crystal  system  functional  remark  result
silanol-terminated alpha-cristobalite SiO2 (101) surface, 4.9 OH nm⁻², all single silanols  etch step (*O)3Si(OH) + HF(g) + NH3(g) → (*O)3SiF + H2O(g) + NH3(g) (HF replacing OH, with NH3 as the proton's relay), surface area of 1.63 nm² per cell  transition-state theory on rev-vdW-DF2//r²SCAN+rVV10  r2SCAN+rVV10 missed its lab check on barriers; a higher saddle may lie on the way; other bonds change too; the products lie above the transition state; the saddle covers only a later part of the step  log10 of the rate constant of crossing the barrier in s⁻¹ (from the adsorbed state, 25 °C) -6.8; log10 of the rate constant of crossing the barrier in s⁻¹ (from the adsorbed state, 250 °C) 2.1; log10 of the rate constant of crossing the barrier in s⁻¹ (from the adsorbed state, 600 °C) 6.9
Ge(100)(2×1) with two H atoms per dimer (one on each Ge)  etch step (*Ge)GeH3 + *Ge-H → *Ge + *Ge + GeH4(g) (GeH4 leaving, with a neighbour's H; once the site has reacted with 2 H2), simulation cell of 1.28 nm²  transition-state theory on RPBE//r²SCAN+rVV10  r2SCAN+rVV10 missed its lab check on barriers  log10 of the rate constant of crossing the barrier in s⁻¹ (25 °C) -4.0; log10 of the rate constant of crossing the barrier in s⁻¹ (250 °C) 3.7; log10 of the rate constant of crossing the barrier in s⁻¹ (600 °C) 7.8
β-Si3N4(0001) (NH2: 6.0/nm², NH: 6.0/nm²)  reaction N-H* + Nb(OEt)5 → N-Nb(OEt)4* + EtOH (first ligand exchange), in-plane supercell area of 1.50 nm²  transition-state theory on HSE06-D3(BJ)//r²SCAN+rVV10  r2SCAN+rVV10 missed its lab check on barriers; the products lie above the transition state  log10 of the rate constant of crossing the barrier in s⁻¹ (from the adsorbed state, 100 °C) 3.0; log10 of the rate constant of crossing the barrier in s⁻¹ (from the adsorbed state, 200 °C) 5.1; log10 of the rate constant of crossing the barrier in s⁻¹ (from the adsorbed state, 300 °C) 6.5; log10 of the rate constant of crossing the barrier in s⁻¹ (from the adsorbed state, 400 °C) 7.4